tetragonal LaLiSbH [P4/nmm]
functional: r2SCAN + spin-orbit coupling
valence-band spin-splitting energy: 0.00 meV
coefficient α of the SOC-induced valence-band spin splitting: 0.00 eV Å
conduction-band spin splitting: 0.00 meV
SOC-induced spin-splitting parameter α (conduction band): 0.00 eV Å

NbOF3 [P-1]
functional: r2SCAN + spin-orbit coupling
valence-band spin-splitting energy: 0.00 meV
coefficient α of the SOC-induced valence-band spin splitting: 0.00 eV Å
conduction-band spin splitting: 0.00 meV
SOC-induced spin-splitting parameter α (conduction band): 0.00 eV Å

tetragonal barium lead oxide
functional: r2SCAN + spin-orbit coupling
valence-band spin-splitting energy: 0.00 meV
coefficient α of the SOC-induced valence-band spin splitting: 0.00 eV Å
conduction-band spin splitting: 0.00 meV
SOC-induced spin-splitting parameter α (conduction band): 0.00 eV Å

monoclinic Ba6O5Se [C2/m]
functional: r2SCAN + spin-orbit coupling
valence-band spin-splitting energy: 0.00 meV
coefficient α of the SOC-induced valence-band spin splitting: 0.00 eV Å
conduction-band spin splitting: 0.00 meV
SOC-induced spin-splitting parameter α (conduction band): 0.00 eV Å

LaAuS2 [Pbcm]
functional: r2SCAN + spin-orbit coupling
valence-band spin-splitting energy: 0.00 meV
coefficient α of the SOC-induced valence-band spin splitting: 0.00 eV Å
conduction-band spin splitting: 0.00 meV
SOC-induced spin-splitting parameter α (conduction band): 0.00 eV Å

Na5CoH8 [Cmmm]
functional: r2SCAN + spin-orbit coupling
valence-band spin-splitting energy: 0.00 meV
coefficient α of the SOC-induced valence-band spin splitting: 0.00 eV Å
conduction-band spin splitting: 0.00 meV
SOC-induced spin-splitting parameter α (conduction band): 0.00 eV Å

Pb4Zr2Ta2O13 [P1]
functional: r2SCAN + spin-orbit coupling
valence-band spin-splitting energy: 4 meV
coefficient α of the SOC-induced valence-band spin splitting: 0.12 eV Å
conduction-band spin splitting: 2 meV
SOC-induced spin-splitting parameter α (conduction band): 0.14 eV Å

orthorhombic Sc-Nb-Ir-Bi compound ScNbIr2Bi2 [Pmn2_1]
functional: r2SCAN + spin-orbit coupling
valence-band spin-splitting energy: 0.00 meV
coefficient α of the SOC-induced valence-band spin splitting: 0.29 eV Å
conduction-band spin splitting: 10 meV
SOC-induced spin-splitting parameter α (conduction band): 0.35 eV Å

Ba3SiO3(PO4)(OH) [C2]
functional: r2SCAN + spin-orbit coupling
valence-band spin-splitting energy: 0.00 meV
conduction-band spin splitting: 0.00 meV

triclinic C7H11NO8Sr [P-1]
functional: r2SCAN + spin-orbit coupling
valence-band spin-splitting energy: 0.00 meV
coefficient α of the SOC-induced valence-band spin splitting: 0.00 eV Å
conduction-band spin splitting: 0.00 meV
SOC-induced spin-splitting parameter α (conduction band): 0.00 eV Å

monoclinic VScTe2O8 [P2_1/c]
functional: r2SCAN + spin-orbit coupling
valence-band spin-splitting energy: 0.00 meV
coefficient α of the SOC-induced valence-band spin splitting: 0.00 eV Å
conduction-band spin splitting: 0.00 meV
SOC-induced spin-splitting parameter α (conduction band): 0.00 eV Å

triclinic C6H6KLiO7 [P-1]
functional: r2SCAN + spin-orbit coupling
valence-band spin-splitting energy: 0.00 meV
coefficient α of the SOC-induced valence-band spin splitting: 0.00 eV Å
conduction-band spin splitting: 0.00 meV
SOC-induced spin-splitting parameter α (conduction band): 0.00 eV Å

Cu2ZrTeSe2 [C2/m]
functional: r2SCAN + spin-orbit coupling
valence-band spin-splitting energy: 0.00 meV
coefficient α of the SOC-induced valence-band spin splitting: 0.00 eV Å
conduction-band spin splitting: 0.00 meV
SOC-induced spin-splitting parameter α (conduction band): 0.00 eV Å

SrAg2S2 [P-3m1]
functional: r2SCAN + spin-orbit coupling
valence-band spin-splitting energy: 0.00 meV
coefficient α of the SOC-induced valence-band spin splitting: 0.00 eV Å
conduction-band spin splitting: 0.00 meV
SOC-induced spin-splitting parameter α (conduction band): 0.00 eV Å

orthorhombic potassium palladium antimonide (K2PdSb2) [Cmcm]
functional: r2SCAN + spin-orbit coupling
valence-band spin-splitting energy: 0.00 meV
coefficient α of the SOC-induced valence-band spin splitting: 0.00 eV Å
conduction-band spin splitting: 0.00 meV
SOC-induced spin-splitting parameter α (conduction band): 0.00 eV Å

C10H8Cl2N2S2Si [P-1]
functional: r2SCAN + spin-orbit coupling
valence-band spin-splitting energy: 0.00 meV
coefficient α of the SOC-induced valence-band spin splitting: 0.00 eV Å
conduction-band spin splitting: 0.00 meV
SOC-induced spin-splitting parameter α (conduction band): 0.00 eV Å

tetragonal CaK2I2Cl2 [I4/mmm]
functional: r2SCAN + spin-orbit coupling
valence-band spin-splitting energy: 0.00 meV
coefficient α of the SOC-induced valence-band spin splitting: 0.00 eV Å
conduction-band spin splitting: 0.00 meV
SOC-induced spin-splitting parameter α (conduction band): 0.00 eV Å

tetragonal Bi4Ba8H2O [I4/mmm]
functional: r2SCAN + spin-orbit coupling
valence-band spin-splitting energy: 0.00 meV
coefficient α of the SOC-induced valence-band spin splitting: 0.00 eV Å
conduction-band spin splitting: 0.00 meV
SOC-induced spin-splitting parameter α (conduction band): 0.00 eV Å

hexagonal potassium manganese hydride (K2MnH9) [P-62m]
functional: r2SCAN + spin-orbit coupling
valence-band spin-splitting energy: 0.00 meV
conduction-band spin splitting: 0.00 meV

orthorhombic aluminum chloride oxide [Pmmn]
functional: r2SCAN + spin-orbit coupling
valence-band spin-splitting energy: 0.00 meV
coefficient α of the SOC-induced valence-band spin splitting: 0.00 eV Å
conduction-band spin splitting: 0.00 meV
SOC-induced spin-splitting parameter α (conduction band): 0.00 eV Å

monoclinic silver rhodium chloride (Ag3RhCl6) [P2_1/c]
functional: r2SCAN + spin-orbit coupling
valence-band spin-splitting energy: 0.00 meV
coefficient α of the SOC-induced valence-band spin splitting: 0.00 eV Å
conduction-band spin splitting: 0.00 meV
SOC-induced spin-splitting parameter α (conduction band): 0.00 eV Å

trigonal sodium lithium platinum fluoride (NaLiPtF6) [P-31c]
functional: r2SCAN + spin-orbit coupling
valence-band spin-splitting energy: 0.00 meV
coefficient α of the SOC-induced valence-band spin splitting: 0.00 eV Å
conduction-band spin splitting: 0.00 meV
SOC-induced spin-splitting parameter α (conduction band): 0.00 eV Å

Sr2Sn [Pnma]
functional: r2SCAN + spin-orbit coupling
valence-band spin-splitting energy: 0.00 meV
coefficient α of the SOC-induced valence-band spin splitting: 0.00 eV Å
conduction-band spin splitting: 0.00 meV
SOC-induced spin-splitting parameter α (conduction band): 0.00 eV Å

orthorhombic Zn2O3H3Cl [Pnma]
functional: r2SCAN + spin-orbit coupling
valence-band spin-splitting energy: 0.00 meV
coefficient α of the SOC-induced valence-band spin splitting: 0.00 eV Å
conduction-band spin splitting: 0.00 meV
SOC-induced spin-splitting parameter α (conduction band): 0.00 eV Å